Calculated properties

We ran HSE06 hybrid DFT on stannite Cu2CdSiTe4 (I-42m) and found that its birefringence at 248 nm on HSE06's bands is 0.264 and its refractive index at 248 nm on HSE06's bands is 2.60.

When Al2GeTe (I-42d) is calculated with HSE06 hybrid DFT, the birefringence at 248 nm on HSE06's bands is 0.282 and the refractive index at 248 nm on HSE06's bands is 2.64.